| Formula | Space group | Functional | Hydrogenic acceptor binding energy [meV] | aB* of a hydrogen-like acceptor [angstrom] | Hydrogenic donor binding energy [meV] | Hydrogenic donor radius [angstrom] | Effective static dielectric constant seen by a point charge |
|---|---|---|---|---|---|---|---|
| Rb2Pb2Se3 | C2/c | r²SCAN+rVV10 | 18.8 | 13.0 | 22.6 | 10.8 | 31.0 |
| α-SnSe | Pnma | r²SCAN+rVV10 | 6.5 | 35.4 | 3.9 | 59.6 | 30.4 |